{"formula": "Ti(CH3)Cp adsorbed on Si/Ti-terminated C54-TiSi2(131) (axes a < b < c)", "xc": "rev-vdW-DF2", "Bader charge on the adsorbate (net) [e]": 0.22, "work function change upon adsorption at one adsorbate per 1.11 nm² [eV]": -0.51, "highest harmonic vibrational frequency of the adsorbate [cm⁻¹]": 3148}
{"formula": "CH3O adsorbed on Ir(111) precovered with 1.9 (MeCp) per nm²", "case": "1.61 nm² cell", "xc": "rev-vdW-DF2", "Bader charge on the adsorbate (net) [e]": -0.47, "adsorption-induced work function shift Δφ [eV]": -0.01, "highest harmonic vibrational frequency of the adsorbate [cm⁻¹]": 2905}
{"formula": "NH3 adsorbed on Cl-precovered Rh(211) with 5.6 Cl atoms per nm²", "case": "slab area 1.07 × 10⁻¹⁴ cm² per cell", "xc": "rev-vdW-DF2", "Bader charge on the adsorbate (net) [e]": 0.21, "adsorption-induced work function shift Δφ [eV]": -0.36, "highest harmonic vibrational frequency of the adsorbate [cm⁻¹]": 3381}
{"formula": "CH2CH2OH adsorbed on Ru(0001) already carrying 2.9 CH2CHCH2 adsorbates per square nanometre", "case": "slab area 1.02 × 10⁻¹⁴ cm² per cell", "xc": "rev-vdW-DF2", "Bader charge on the adsorbate (net) [e]": -0.33, "adsorption-induced work function shift Δφ [eV]": -0.21, "highest harmonic vibrational frequency of the adsorbate [cm⁻¹]": 3275}
{"formula": "Si-terminated MnP-type RhSi(011) (axes b < a < c) precovered with 8.8 I per nm² with adsorbed atomic H", "case": "slab area 1.58 × 10⁻¹⁴ cm² per cell", "xc": "rev-vdW-DF2", "Bader charge on the adsorbate (net) [e]": -0.10, "adsorption-induced work function shift Δφ [eV]": -0.01, "highest harmonic vibrational frequency of the adsorbate [cm⁻¹]": 1493}
{"formula": "SiHMe3 adsorbed on bare GaAs(110)", "case": "molecular adsorbate, areal density 0.74 nm⁻²", "xc": "r2SCAN+rVV10", "Bader charge on the adsorbate (net, positive for electron loss) [e]": 0.04, "change in vacuum level on adsorption [eV]": -0.63}
{"formula": "CH2C(O)CHC(O)O(ads) on Pt(111)", "xc": "rev-vdW-DF2", "Bader charge on the adsorbate (net) [e]": -0.63, "work function change upon adsorption at one adsorbate per 1.29 nm² [eV]": 0.33, "highest harmonic vibrational frequency of the adsorbate [cm⁻¹]": 3081}
{"formula": "Zr(cyclo[CCHCHCHCH])(CH3)2Cp adsorbed on Al-terminated D023-ZrAl3(110)", "xc": "rev-vdW-DF2", "Bader charge on the adsorbate (net) [e]": -0.95, "work function change upon adsorption at one adsorbate per 2.45 nm² [eV]": -0.23, "highest harmonic vibrational frequency of the adsorbate [cm⁻¹]": 3156}
{"formula": "TaCl5 adsorbed on an amorphous HfO2 surface carrying 6.7 F per nm²", "case": "molecular adsorbate, areal density 0.84 nm⁻²", "xc": "r2SCAN+rVV10", "remark": "one small patch, and a learned potential made the glass; the surface is metastable, as it has a lower form", "Bader charge on the adsorbate (net, positive for electron loss) [e]": 0.02, "change in vacuum level on adsorption [eV]": -0.29}
{"formula": "CH3CH2O adsorbed on Mo(110) already carrying 3.6 PF3 adsorbates per square nanometre", "case": "slab area 1.12 × 10⁻¹⁴ cm² per cell", "xc": "rev-vdW-DF2", "Bader charge on the adsorbate (net) [e]": -0.54, "adsorption-induced work function shift Δφ [eV]": -0.27, "highest harmonic vibrational frequency of the adsorbate [cm⁻¹]": 3042}
{"formula": "Si2H6 adsorbed on Si-terminated CoSi2(111) precovered with 2.7 Me-amd per nm²", "case": "1.49 nm² cell, Me-amd: N,N'-dimethylacetamidinate", "xc": "rev-vdW-DF2", "remark": "the layer has a lower arrangement that the search missed", "Bader charge on the adsorbate (net) [e]": -0.01, "adsorption-induced work function shift Δφ [eV]": 0.23, "highest harmonic vibrational frequency of the adsorbate [cm⁻¹]": 2158}
{"formula": "CF2 on MgO(111) after fluorination, bearing 13.1 bridging F per square nanometre", "case": "molecular adsorbate, areal density 1.09 nm⁻²", "xc": "r2SCAN+rVV10", "Bader charge on the adsorbate (net, positive for electron loss) [e]": 0.00, "change in vacuum level on adsorption [eV]": -0.03}